With DFT-PBEsol, we obtain for the (100) surface of YCoRuGe2 in I-4m2 (10.1 Å film) a mean distance to the nearest neighbour of 2.477 Å, a distance between the film's outermost nuclei of 8.436 Å and a shortest distance between two atoms of 2.291 Å.

Calculations on the (0 0 1) facet of Sc3SeS2 in Immm (22.2 Å film) with DFT-r2SCAN yield a mean distance to the nearest neighbour of 2.596 Å, a distance between the film's outermost nuclei of 20.69 Å and a shortest distance between two atoms of 2.570 Å.

With DFT-r2SCAN, we obtain for the (1 1 0) facet of Zr2NbAu intermetallic in P4/mmm (9.7 Å film) a mean distance to the nearest neighbour of 2.853 Å, a distance between the film's outermost nuclei of 7.288 Å and a shortest distance between two atoms of 2.818 Å.

With DFT-r2SCAN, we obtain for the (0 0 1) facet of CaCu4P2 (calcium copper phosphide) in P42/mnm (3.7 Å film) a mean distance to the nearest neighbour of 2.301 Å, a distance between the film's outermost nuclei of 2.488 Å and a shortest distance between two atoms of 2.208 Å.

With DFT-r2SCAN, we obtain for the (1 0 0) facet of Pt4Pd4Bi intermetallic in I4/mmm (16.9 Å film) a mean distance to the nearest neighbour of 2.745 Å, a distance between the film's outermost nuclei of 15.47 Å and a shortest distance between two atoms of 2.693 Å.

With DFT-r2SCAN, we obtain for the (0 0 1) facet of HfAgZn intermetallic in P4/nmm (10.7 Å film) a mean distance to the nearest neighbour of 2.754 Å, a distance between the film's outermost nuclei of 8.492 Å and a shortest distance between two atoms of 2.716 Å.

With DFT-r2SCAN, we obtain for the (1 1 0) facet of Rh4PtAl5 intermetallic in P4/mmm (6.2 Å film) a mean distance to the nearest neighbour of 2.558 Å, a distance between the film's outermost nuclei of 4.496 Å and a shortest distance between two atoms of 2.493 Å.

With DFT-HSE06, we obtain for the (110) surface of Lu2ZrO5 in Cmcm (7.6 Å film) a mean distance to the nearest neighbour of 2.062 Å, a distance between the film's outermost nuclei of 5.952 Å and a shortest distance between two atoms of 2.015 Å.

With DFT-r2SCAN, we obtain for the (1 0 0) facet of InAlPAs in Pmn21 (8.2 Å film) a mean distance to the nearest neighbour of 2.411 Å, a distance between the film's outermost nuclei of 6.644 Å and a shortest distance between two atoms of 2.313 Å.

With DFT-PBEsol, we obtain for the (10-10) facet of Au3Bi5Sb (gold bismuth antimonide) in P31m (5.9 Å film) a mean distance to the nearest neighbour of 2.844 Å, a distance between the film's outermost nuclei of 4.249 Å and a shortest distance between two atoms of 2.802 Å.

Calculations on the (0 0 1) facet of TlO4Br in Pnma (3.8 Å film) with DFT-r2SCAN yield a mean distance to the nearest neighbour of 1.839 Å, a distance between the film's outermost nuclei of 2.776 Å and a shortest distance between two atoms of 1.623 Å.

Calculations on the (10-10) surface of CaScSe2 in R-3m (6.8 Å film) with DFT-r2SCAN yield a mean distance to the nearest neighbour of 2.659 Å, a distance between the film's outermost nuclei of 6.064 Å and a shortest distance between two atoms of 2.505 Å.

With DFT-r2SCAN, we obtain for the (1 0 0) facet of Sr2CuFeO3S in P4/nmm (3.8 Å film) a mean distance to the nearest neighbour of 2.122 Å, a distance between the film's outermost nuclei of 4.750 Å and a shortest distance between two atoms of 1.848 Å.

Calculations on a 2D slab of MoReS3Se in Cm (2 layers) with r²SCAN+D3(BJ) yield a mean distance to the nearest neighbour of 2.400 Å, a height between the outermost atoms of 9.648 Å and a mean spacing of the layers of 6.272 Å.

Calculations on the (11-20) facet of Gadox (Gd2O2S) (3.8 Å film) with DFT-PBEsol yield a mean distance to the nearest neighbour of 2.237 Å, a distance between the film's outermost nuclei of 2.059 Å and a shortest distance between two atoms of 2.104 Å.

Calculations on the (100) surface of SrYSe2F in P4/nmm (8.1 Å film) with DFT-HSE06 yield a mean distance to the nearest neighbour of 2.563 Å, a distance between the film's outermost nuclei of 6.675 Å and a shortest distance between two atoms of 2.334 Å.